Simulation summary

one CH₄ molecule on suspended single-layer h-BN with a tetravacancy (one N plus its three neighbors) whose 6 edge atoms are substituted with O; rev-vdW-DF2 on r²SCAN+rVV10 geometries (remark: r2SCAN+rVV10 missed its lab check on the few such cases measured; partly strain, at r2SCAN+rVV10's lattice constant); energy relative to the free gas (at the transition state for passing through) 1.92 eV; barrier to pass through the sheet from its physisorption well 2.06 eV
one H₂S molecule on free-standing nanoporous graphene (one C6 ring removed, 6 pore-edge C atoms replaced by N); r²SCAN+rVV10 (remark: r2SCAN+rVV10 missed its lab check on the few such cases measured; one such state, which may not be the lowest); energy relative to the free gas (dissociated and chemisorbed) -0.51 eV
one Xe atom on free-standing monolayer h-BN with a ten-atom hole (two fused rings) whose 8 rim atoms each carry one H, the relaxed defect's two sides differ, and one is called the upper; RPBE-D3(0) on r²SCAN+rVV10 geometries (remark: r2SCAN+rVV10 missed its lab check on the few such cases measured; partly strain, at r2SCAN+rVV10's lattice constant); energy relative to the free gas (at the transition state for passing through) 0.26 eV; barrier to pass through the sheet from its physisorption well on the upper side 0.41 eV
one Ne atom on free-standing monolayer h-BN with a divacancy; HSE06-D3(BJ) on r²SCAN+rVV10 geometries (remark: r2SCAN+rVV10 missed its lab check on the few such cases measured; bonds of the sheet break open; partly strain, at r2SCAN+rVV10's lattice constant); energy relative to the free gas (at the transition state for passing through) 2.91 eV; barrier to pass through the sheet from its physisorption well 2.94 eV; barrier from its well within the opening to the highest point of its way through 2.94 eV
one Ne atom on free-standing graphene with a six-atom hole (one ring) whose 6 rim atoms are replaced by N; RPBE-D3(0) on r²SCAN+rVV10 geometries (remark: r2SCAN+rVV10 missed its lab check on the few such cases measured; partly strain, at r2SCAN+rVV10's lattice constant); energy relative to the free gas (at the transition state for passing through) 0.182 eV; barrier to pass through the sheet from its physisorption well 0.226 eV